| formula | space group | system | functional | remark | result | experiment |
|---|---|---|---|---|---|---|
| BiSbTe3 | P2/m | - | SevenNet-0+D3(BJ) (machine-learned potential) | - | Voigt–Reuss–Hill shear modulus 13.22 GPa; E_Hill 35.98 GPa; Poisson's ratio νH in the Hill approximation 0.361 | - |
| GaBP2 | P-4m2 | - | PBE | - | atomic volume 15.9 A^3/atom | - |
| C4Si | R-3m | neutral C vacancy (site 4 of 4), 70-atom cell | r2SCAN | - | average outward movement of the atoms coordinating the defect site 0.263 Å; largest displacement magnitude among host-lattice atoms 0.294 Å | - |
| RuGe | Pm-3m | (110) slab, 12.9 Å thick film | PET-OMat-S (machine-learned potential) | - | E_surf 1.17 J/m2 | - |
| Hf2SrBaO6 | P4/mmm | - | PBEsol | - | atomic volume 14.2 A^3/atom | - |
| GaTi2Si | - | (010) surface slab, about 10 Å thick, orientation given in the ordered crystal's axes, with cadmium in place of the outermost gallium | PBEsol | - | vacuum work function 4.29 eV | - |
| MoTaSe4 | P-6m2 | chlorine-for-selenium substitution (next to 3 Ta), 1 out of 16 | PBE+D3(BJ) | - | density of states within about 0.4 eV of the Fermi energy 0.267 states/eV per atom | - |
| Hf2ZrS6 | R-3 | sheet, 1 layer | PBE+D3(BJ) | - | energy of cleavage 0.40 J/m2 | - |
| ordered Zr0.5Ti0.5C | R-3m | - | PBEsol | - | atomic volume 11.3 A^3/atom | - |
| HgCdZn4S6 | Pm | - | Stillinger-Weber (force field) | - | bulk modulus 82 GPa | - |
| Bi4SSe3Te2 | C2/m | - | PBE+D3(BJ) | - | length of lattice vector a 19.48 Å; b-axis lattice constant 4.191 Å; cell length c 7.263 Å; crystal density 7.670 g/cm3; mean nearest-neighbour (NN) spacing 2.924 Å; β angle of the conventional unit cell 96.60 degrees | - |
| Al4AuPd | R-3m | (11-20) slab, 8.5 Å thick film | PBE | - | E_surf 1.20 J/m2 | - |
| Mo4NbTa2 | Fmm2 | tungsten-for-molybdenum substitution (site 3 of 4), 25% W-doped | PBEsol | - | density of states within about 0.4 eV of the Fermi energy 0.655 states/eV per atom | - |
| WSe2 | - | neutral W-on-Se antisite in a sheet, 36-atom cell, W-rich | MACE-MPA-0 (machine-learned potential) | - | ΔEf 3.52 eV | - |
| NiPdSi4 | R-3m | (11-20) slab, 3.9 Å thick film | PBE | - | vacuum work function 4.36 eV | - |
| VWO4 | Cmmm | (010) slab, 6.9 Å thick film | PBE | - | E_surf 0.69 J/m2 | - |
| ordered Ge1.5Si1.5N4 | R3 | - | mBJ | - | calculated widest band gap in the vicinity of the Fermi level 4.152 eV; calculated gap between the highest occupied and lowest unoccupied levels 4.152 eV | - |
| Ni2PtFe | Imma | (110) slab, 6.3 Å thick film | EAM (force field) | - | E_surf 2.18 J/m2 | - |
| SnAgNi2 | Fm-3m | (110) slab, 8.6 Å thick film | optB88-vdW | - | density of states within about 0.2 eV of the Fermi energy 0.627 states/eV per atom | - |
| α-germanium nitride | - | - | PW91 | doubtful: it includes the strain energy of another functional's geometry | formation energy -0.04 eV/atom | Ge3N4 (phase not stated): formation enthalpy -15.1 kcal/mol (298 K) |
| MgBrI | - | tellurium-for-iodine substitution in a sheet, 1 out of 12 | PBEsol | - | vacuum work function 5.56 eV | - |
| Ga2GeSiO7 | Cm | (010) slab, 8.1 Å thick film | PBE+D3(BJ) | - | EA 5.57 eV | - |
| Cu2SrO3 | Cmmm | (100) slab, 5.9 Å thick film | WC | - | density of states within about 0.2 eV of the Fermi energy 0.611 states/eV per atom | - |
| VTaN2 | P-6m2 | (11-20) slab, 7.2 Å thick film | PBEsol | - | vacuum work function 4.00 eV | - |